Simulation summary

Within r2SCAN + spin-orbit coupling, pyrite-type GeN2 is found to have a r2SCAN-calculated gap including spin-orbit effects of 2.97 eV.
PdPtGe4 [Pnc2, #30] was studied in DFT-r2SCAN, where its D(E_F) with spin-orbit interaction equals 0.25 per eV per atom.
La2Ag3Ga4Al [P-4m2, #115] was studied in DFT-r2SCAN, where its N(E_F) equals 0.40 per eV per atom.
Within DFT-r2SCAN, Sr2Mg3InSn4 [P-4m2, #115] is found to have a Sn 5p electron count per atom (filled states) of 3.7 and an occupied Sn 5p band center relative to the Fermi level of -2.46 eV.
Within DFT-r2SCAN, KBaNpO4 [I4mm, #107] is found to have a μ_0M of 0.18 T.
Within DFT-r2SCAN, VPd6Te [P4/mmm, #123] is found to have a Drude plasma energy ħΩ_p of 3.06 eV, an RMS Fermi velocity of 2.76 ×10⁵ m/s, a ρ_0λ product of 16.6 ×10⁻¹⁶ Ω m², a minimum plasma frequency of 2.82 eV, an ω_p,max of 3.18 eV and a figure of merit ρλ along the optimal transport axis of 15.0 ×10⁻¹⁶ Ω m².
Sc4NIBr4 [C2/m, #12] was studied in r2SCAN+rVV10, where its perceptual lightness L* equals 60, its CIE a* equals 6, its b* (CIELAB color) equals 12 and its chroma C* equals 13.
Li4CrSbPo2O12 [P1, #1] was studied in r2SCAN shifted to the HSE06 gap, where its long-wavelength index of refraction equals 2.58, its high-frequency dielectric constant ε_∞ equals 6.65, its real refractive index (589 nm) equals 3.35, its optical birefringence (λ → ∞) equals 0.154, its birefringence Δn at 589 nm equals 0.609 and its direct absorption onset at α = 1 μm⁻¹ equals 1.18 eV.
Ca6AuZn [I4/mmm, #139] was studied in DFT-r2SCAN, where its Au 5d electron count per atom (filled states) equals 9.8, its occupied Au 5d band center relative to the Fermi level equals -4.59 eV, its Zn 3d electron count per atom (filled states) equals 10 and its occupied Zn 3d band center relative to the Fermi level equals -7.26 eV.
Within DFT-r2SCAN, W2Mn3Fe [R-3m, #166] is found to have a computed band gap of 0.00 eV.
MnAg2Au8 [C2/m] was studied in DFT-r2SCAN, where its μ_0M equals 0.28 T and its Fermi-level spin polarization equals -3 %.
Within r2SCAN+U, Ba2NiPoO6 [C2/m, #12] is found to have a m*_DOS (electrons) of 0.58 m₀, an electron effective density of states (Nc) at 300 K of 1.1e+19 per cm³, a splitting between the lowest CB and the next like-spin CB of 0.63 eV, a hole effective mass m_h* of 2.2 m₀, a hole DOS mass m_dh of 3.8 m₀ and an effective density of states for holes at T = 300 K of 1.9e+20 per cm³.